Calculated properties

Calculations on dissociation of adsorbed CH3CCH3 into CH3CCH2* and H* on Si-terminated NiSi2(111) with rev-vdW-DF2 (remark: not checked against measurements) yield a ΔE_rxn (species adsorbed separately) of -0.24 eV.
Calculations on the reaction Ti(N(CH3)2)2(NH2)* → Ti(N(CH3)2)2* + NH2* on N/Ti-terminated TiN(100) with optB88-vdW//rev-vdW-DF2 (remark: this method puts whole depositions too far uphill) yield a ΔE_rxn (species adsorbed separately) of 1.03 eV.
Calculations on the decomposition of surface-bound Mo(PF3)4 to surface-bound Mo(PF3)3 and PF3 on silicon-terminated tetragonal MoSi2(112) with rev-vdW-DF2 (remark: this method puts whole depositions too far uphill; the surface itself rearranges) yield a ΔE_rxn (species adsorbed separately) of -0.57 eV.
Calculations on the reaction Me-amd* → CH3CNCH3* + CH3N* on Si-terminated IrSi(011) (axes b < a < c) (Me-amd: N,N'-dimethylacetamidinate) with r²SCAN+rVV10//rev-vdW-DF2 (remark: not checked against measurements) yield a ΔE_rxn (species adsorbed separately) of 0.46 eV.
With optB88-vdW//r²SCAN+rVV10, we obtain for the reaction Ru(tmm)(CO)3 → Ru(tmm)(CO)2* + CO (Ru(tmm)(CO)3 = tricarbonyl(trimethylenemethane)ruthenium) at a full inhibitor layer of trimethoxy(propyl)silane (bound by Si(nPr)(OMe)3 + H* → SiC5H13O2* + CH4O; 2.0 per nm²), less one molecule per cell, on amorphous WO3 with an OH density of 4.1 nm⁻², as a model of native W oxide (1.46 nm² periodic slab model) (remark: not checked against measurements; one patch of a glass that a learned potential made) a reaction energy from the separated reactants to the separated products of 0.89 eV.
Calculations on the Langmuir–Hinshelwood step HCl* + O* → OH* + Cl* on Al/Ir-terminated IrAl(110) with optB88-vdW//rev-vdW-DF2 (remark: not checked against measurements) yield a ΔE_rxn (species adsorbed separately) of -0.88 eV.
Calculations on the reaction H* + H* → H2(g) (recombinative desorption) at two bonded surface atoms (Al-H and N-H) on AlN (10-10) surface, otherwise clean (1.23 nm² simulation cell) with rev-vdW-DF2//r²SCAN+rVV10 (remark: not checked against measurements) yield a ΔE_rxn (separated products) of 1.56 eV, a ΔE(ads. products), pre-desorption reaction energy of 1.35 eV and an energy cost of desorbing the gaseous product from the surface of 0.21 eV.
With RPBE//r²SCAN+rVV10, we obtain for the etch step (*Ge)2(*GeH)GeH + H(g) → (*Ge)2GeH2 + *GeH• (H• breaking the Ge-Ge dimer bond) on dimerized Ge(100)-(2×1) with one terminal Ge-H bond per dimer atom (lateral cell size: 1.28 nm²) (remark: not checked against measurements) a ΔE (separated reactants → product) of -1.18 eV.
With RPBE//rev-vdW-DF2, we obtain for the reaction Al(N(CH3)2)2(Cp)* → Al(N(CH3)2)2* + (Cp)* on Al-terminated RuAl(100) (remark: this method puts whole depositions too far uphill) a ΔE_rxn (species adsorbed separately) of -0.29 eV.
Calculations on the reaction O-H* + MoO2Cl2 → O-MoOCl2(OH)* on a-Ta2O5 (4.7 OH/nm²) (1.27 nm² periodic slab model) with rev-vdW-DF2//r²SCAN+rVV10 (remark: not checked against measurements; one patch of a glass that a learned potential made; other bonds change too; the slab has a lower form) yield a ΔE, separated reactants → adsorbed products, annealed surface of -1.61 eV.
Calculations on the etch step Cl2(g) → 2 Cl (each on 3 W) (Cl2 breaking its Cl-Cl bond) on bare WC(0001), ending in W (in-plane supercell area: 0.88 nm2) with r²SCAN+rVV10 (remark: not checked against measurements) yield a ΔE_rxn (separated reactants → product) of -6.23 eV.
With ωB97M-V//r²SCAN+rVV10, we obtain for the reaction O-H* + HfCl4 → O-HfCl3* + HCl at a full inhibitor layer of butyl(dimethylamino)dimethylsilane (bound by SiMe2(nBu)(NMe2) + H* → SiC6H15* + C2H7N; 2.1 per nm²) on a-SiO2 (4.1 OH/nm²) (1.45 nm² periodic slab model) (remark: not checked against measurements; one patch of a glass that a learned potential made; the slab has a lower form) a reaction energy to the adsorbed products, relative to the separated reactants of -0.23 eV.
With rev-vdW-DF2, we obtain for the reaction cyclo[CH(SiCl)CHCHCHCH]* → (Cp)* + SiCl* on Ni-terminated δ-Ni2Si(100) (axes b < a < c) (remark: not checked against measurements) a ΔE_rxn (species adsorbed separately) of 0.19 eV.
Calculations on H loss from AlH(N(CH3)3)* to form Al(N(CH3)3)* + H* on NiAl(110) (Al/Ni-terminated) with optB88-vdW//rev-vdW-DF2 (remark: this method puts whole depositions too far uphill) yield a ΔE_rxn (species adsorbed separately) of 0.09 eV.
With rev-vdW-DF2, we obtain for the reaction ScBr* → Sc* + Br* on Al/Sc-terminated Al3Sc(111) precovered with 12.1 N per nm² (1.16 nm² cell) (remark: this method puts whole depositions too far uphill; the surface itself rearranges; the layer rearranges into a higher form than its reference, and a lower one may exist; the layer rearranges into a lower form than its reference; an adsorbed state may be short-lived; the layer has a lower arrangement that the search missed; may include a further rebuilding of the surface) a ΔE_rxn (species adsorbed separately) of 0.29 eV.
With rev-vdW-DF2, we obtain for the reaction SiHCl2* → SiHCl* + Cl* on Ru(0001) (remark: not checked against measurements) a ΔE_rxn (species adsorbed separately) of -0.64 eV.
Calculations on the reaction CO* → C* + O* on Ni(111) with rev-vdW-DF2 (remark: not checked against measurements) yield a ΔE_rxn (species adsorbed separately) of 1.17 eV.
Calculations on the reaction CH3CHCHC* → CH3CCHC* + H* on Rh(111) with r²SCAN+rVV10//rev-vdW-DF2 (remark: not checked against measurements; the slab's lower magnetic state isn't used) yield a ΔE_rxn (species adsorbed separately) of -0.10 eV.
Calculations on the elementary step HCOOH* → HCO* + OH* on Mo(110) at an F precoverage of 10.7 nm⁻² (periodic surface cell of 1.12 square nanometres) with r²SCAN+rVV10//rev-vdW-DF2 (remark: not checked against measurements; the layer rearranges into a higher form than its reference, and a lower one may exist; the layer has a lower arrangement that the search missed) yield a ΔE_rxn (species adsorbed separately) of -1.70 eV.
With HSE06-D3(BJ)//r²SCAN+rVV10, we obtain for the etch step *AlF + HF(g) → *AlF-F + H (on 1 O) (HF splitting its H-F bond) on a-Al2O3 with a surface fluorine concentration of 7.2 at./nm² (at a site with one Al that starts bonded to F at 1.78, O at 1.80, O at 1.88, O at 1.88 and O at 1.88 Å, 1.11 nm² cell) (remark: not checked against measurements; a surface atom is also pulled from its site; one patch of a glass that a learned potential made; one site of one small amorphous model; the surface is metastable, as it has a lower form) a ΔE (separated reactants → product) of -1.28 eV.
Calculations on SiCl2CH3* → CH3* + SiCl2* on the Si-terminated TiSi(210) surface (b < c < a) with RPBE//rev-vdW-DF2 (remark: not checked against measurements) yield a ΔE_rxn (species adsorbed separately) of 0.94 eV.
Calculations on the reaction Hf-O + H2 → Hf-H + H-O of one molecule with one Hf-O bond in HfSiO4 (amorphous) (one representative scissile bond (2.07 Å), attacked Hf centre bound to 6 O, leaving-group O bound to 1 Si and 2 Hf at 100° and 141° to the scissile bond) with rev-vdW-DF2 on r²SCAN+rVV10 geometries (remark: the same calculation in r2SCAN+rVV10 missed its lab check on reaction energies; a learned potential made the glass; other bonds change too; the search is unsure in glasses with a metal; the attacked bond doesn't fully break) yield an energy of the product minus that of the free molecule plus the empty glass of 1.46 eV.
Calculations on the reaction SiF3CH3* → SiF2CH3* + F* on Si-terminated CoSi2(111) with RPBE//rev-vdW-DF2 (remark: not checked against measurements) yield a ΔE_rxn (species adsorbed separately) of 0.18 eV.
Calculations on Al–ligand bond breaking on Al-terminated Al3Ti(110) (Al(CH3CH(CH3)O)(CH3)* → Al(CH3CH(CH3)O)* + CH3*) with RPBE//rev-vdW-DF2 (remark: this method puts whole depositions too far uphill) yield a ΔE_rxn (species adsorbed separately) of 0.78 eV.